DFT results

With r2SCAN, we obtain for copper substituted for tungsten at the (114)[1-10] symmetrical tilt grain boundary in C11b-structured WSi2 (replacing the most tightly squeezed tungsten atom, one solute atom for every 0.82 nm²) (remark: not checked against measurements) a bulk-to-segregation-site energy difference for the solute, substitutional in bulk WSi2 as reference (negative = exothermic segregation) of -0.17 eV.
Calculations on B substituting for Si at the coincidence interface of tetragonal WSi2(110) with Ti-terminated TiN(111) (A = 0.71 nm² per solute, coincidence lattice of 4:9 surface meshes, azimuthal rotation 0.2°, TiN strained by 1.2% and 0.4%) with r2SCAN (remark: not checked against measurements; an idealized interface, with no sites tried inside the TiN) yield a lowest segregation energy, referenced to a substitutional site in bulk WSi2 (negative values favour segregation) of -0.84 eV.
Calculations on S substituting for W at the coincidence interface of tetragonal WSi2(110) with Si-terminated 3C-SiC(111) (one solute atom per 0.71 nm², matched at 4:9 surface cells, rotated by 0.2°, SiC strained by -1.7% and -2.5%) with RPBE (remark: not checked against measurements; an idealized interface, with no sites tried inside the SiC; the solute relaxes over 1 Å off that site) yield a lowest segregation energy, referenced to a substitutional site in bulk WSi2 (negative values favour segregation) of -3.44 eV.